Compound	Space group	Theory	Mass density [g cm⁻³]	Energy above the convex hull of competing phases [meV/atom]	Crystal binding energy relative to isolated atoms [eV/atom]	Fermi-level density of states [per eV per atom]
V2Ni21B6	Fm-3m, cubic	r²SCAN	8.40	6	5.24	0.71